Computed values

Formula  Space group  Case  Functional  Remark  Isotropic hf interaction constant a of ⁶⁹Ga [MHz]  Anisotropic part (A∥ − a_iso)/2 of the ⁶⁹Ga hyperfine interaction [MHz]
wurtzite gallium nitride  -  Mn dopant on a Ga site next to a Ca dopant on a Ga site, charge +1, spin 1, about Cs symmetry, nucleus: Ga with 4 N at 1.92 to 2.02 Å, 3.17 Å from the atom with the most spin, mean of 2 alike  r²SCAN on HSE06 geometries  the isotropic part lacks core polarization; in a test radical the isotropic part was over 25% off the all-electron value  27.5  2.17
beta-gallium oxide  C2/m  Ta dopant on a Ga site, charge +1, spin 1/2, on the Ga site with 6 O at a mean 2.00 Å, about Cs symmetry, nucleus: Ga with 4 O at 1.82 to 1.90 Å, 3.38 Å from the atom with the most spin  PBEsol on HSE06 geometries  sensitive to the k-mesh; the isotropic part lacks core polarization  57.5  0.48
zinc-blende gallium arsenide  F-43m  Si dopant on an As site next to an O dopant on an As site, charge -1, spin 1/2, about C1 symmetry, nucleus: Ga with 4 As at 2.45 to 2.46 Å, 4.05 Å from the atom with the most spin, the lower in isotropic coupling's size of 2 such  DD-PBE0 on HSE06 geometries  this charge is never the stable one; the isotropic part lacks core polarization  107  5.26